Calculated properties

Formula & Case & Method & Remark & Result \\
\hline
zinc blende Ge$_{0.5}$Si$_{0.5}$ & nickel substituting for germanium, ordered host, defect in charge state 0 & PBEsol & rough, as its electronic state depends on the k-points & Ni–Si interatomic distance (4 closest Si neighbours) 2.21 Å \\
amorphous SiO$_2$ surface carrying 4.1 × 10¹⁴ OH/cm² & band of the O-H stretch of weakly hydrogen-bonded OH bonded to Si (one mode per cell) at the reacting site after the step O-H* + SiMe3Cl → O-SiMe2Cl* + CH4, 1.5 nm² supercell & PBEsol & such values missed their lab check in r2SCAN+rVV10; one small patch, and a learned potential made the glass; the product may have lower forms & harmonic frequency 3356 cm^-1 \\